crystal & method & remark & activation barrier from reactants adsorbed at infinite separation [eV] \\
\hline
reaction TiCpCl3* + SiI3* → TiCpCl2* + SiClI3* on Si-terminated C54-TiSi2(111) & optB88-vdW//rev-vdW-DF2 & the same calculation in rev-vdW-DF2 missed its lab check; DFT didn't follow the whole path; further bonds break past the saddle & 0.85 \\
conversion of surface-bound cyclo[C(CCH3)CHCH(O)CHCH] to cyclo[C(CCH2)CHCH(O)CHCH] by O adatoms, with OH* as co-product, on Ru(10-11) & r2SCAN+rVV10//rev-vdW-DF2 & the same calculation in rev-vdW-DF2 missed its lab check & 1.38 \\
reaction Ti(N(CH3)2)2Cl2* + H* → Ti(N(CH3)2)Cl2* + HN(CH3)2* on Al-terminated Al3Ti(110) & optB88-vdW//rev-vdW-DF2 & the same calculation in rev-vdW-DF2 missed its lab check & 1.33 \\
step in which adsorbed CH3N(CH2)NH2 and adsorbed O react to give adsorbed CH3N(CH)NH2 and adsorbed OH on W(110) & optB88-vdW//rev-vdW-DF2 & the same calculation in rev-vdW-DF2 missed its lab check & 1.35 \\
step in which adsorbed CH2C and adsorbed O react to give adsorbed CHC and adsorbed OH on Co(0001) & optB88-vdW//rev-vdW-DF2 & the same calculation in rev-vdW-DF2 missed its lab check & 1.48 \\
MoH2* + H* -> MoH* + H2* step on the Si-terminated tetragonal MoSi2(112) slab & optB88-vdW//rev-vdW-DF2 & the same calculation in rev-vdW-DF2 missed its lab check; probably too high; only an estimate, as no saddle converged & 0.91 \\
step in which adsorbed CH2CHCH2 and adsorbed O react to give adsorbed CH2CCH2 and adsorbed OH on Mo(111) & rev-vdW-DF2 & this method missed its lab check & 1.22 \\
step in which adsorbed CH2C and adsorbed O react to give adsorbed CHC and adsorbed OH on Pt(111) & optB88-vdW//rev-vdW-DF2 & the same calculation in rev-vdW-DF2 missed its lab check & 1.50 \\
reaction ZrCl4* + Si* → ZrCl3* + SiCl* on Si-terminated ZrSi2(021) (axes c < a < b) & rev-vdW-DF2 & this method missed its lab check & 0.65 \\
surface reaction Ru(C2H5)Cl3* + H* → RuCl3* + C2H6* on the Al-terminated RuAl(100) surface & optB88-vdW//rev-vdW-DF2 & the same calculation in rev-vdW-DF2 missed its lab check; a lower minimum lies just before the saddle & 0.62 \\
step in which adsorbed CH3NC(CH3)NCH and adsorbed O react to give adsorbed CH3NC(CH3)NC and adsorbed OH on Ir(111) & rev-vdW-DF2 & this method missed its lab check & 1.49 \\
the reaction ScCp2Cl* + Al(CH3)2* → ScCp2* + Al(CH3)2Cl* on Al/Sc-terminated Al3Sc(111) & rev-vdW-DF2 & this method missed its lab check; the saddle is only one stage's, and another may be higher; DFT didn't follow the whole path & 0.49 \\
the reaction NH3* + O* → NH2* + OH* on Al/Rh-terminated RhAl(110) & RPBE//rev-vdW-DF2 & - & 0.87 \\
step in which adsorbed CH3NCCH2 and adsorbed O react to give adsorbed CH2CNCH2 and adsorbed OH on Cu(111) & rev-vdW-DF2 & this method missed its lab check & 0.65 \\
Langmuir–Hinshelwood step RhCl(CO)2* + BH2* → Rh(CO)2* + BH2Cl* on Rh(211) & optB88-vdW//rev-vdW-DF2 & the same calculation in rev-vdW-DF2 missed its lab check & 0.79 \\
elementary step IrCl(CO)3* + AlH3* → Ir(CO)3* + AlH3Cl* on Al/Ir-terminated IrAl(110) & optB88-vdW//rev-vdW-DF2 & the same calculation in rev-vdW-DF2 missed its lab check; a bond is so stretched that an adsorbate may be little more than its pieces; the path may rise further; the barrier may be far too high, as the path may not begin at the reactant's lowest pose; only an estimate, as no saddle converged & 1.01 \\